{"compound": "reaction Ru(CH2CHCH2)2(cod)* → Ru(cyclo[CCH2CH2CHCHCH2CH2CH])(CH2CHCH2)2* + H* on Ru(0001) precovered with 7.5 CO per nm²", "system": "1.59 nm² cell, cod: 1,5-cyclooctadiene", "method": "optB88-vdW//rev-vdW-DF2", "remark": "the same calculation in rev-vdW-DF2 missed its lab check on clean surfaces' barriers; the barrier may be too high, as the path starts above the reactants' lowest state", "activation energy from the adsorbed reactant [eV]": 1.84}
{"compound": "CCCHCHO* → CCCHCO* + H* on Rh(100)", "method": "optB88-vdW//rev-vdW-DF2", "remark": "the same calculation in rev-vdW-DF2 missed its lab check", "activation energy from the adsorbed reactant [eV]": 0.70}
{"compound": "surface reaction SiH₃SiH₂SiH₂(a) → SiH₃SiH₂(a) + SiH₂(a) on NiSi(010) terminated by both Ni and Si atoms (cell with b < a < c)", "method": "RPBE//rev-vdW-DF2", "remark": "an adsorbate has partly split; the barrier may be far too high, as the path may not begin at the reactant's lowest pose", "activation energy from the adsorbed reactant [eV]": 0.67}
{"compound": "dissociation of adsorbed CH₃CH₂OH to adsorbed CH₃CH₂O and H on Ir(111) with 3.1 preadsorbed acetylacetonate ligands per nm²", "system": "1.61 nm² cell, acac: acetylacetonate", "method": "r2SCAN+rVV10//rev-vdW-DF2", "remark": "the same calculation in rev-vdW-DF2 missed its lab check on clean surfaces' barriers; the layer has a lower arrangement that the search missed; the layer rearranges into a lower form than its reference; the search may have missed a lower arrangement of the layer", "activation energy from the adsorbed reactant [eV]": 0.80}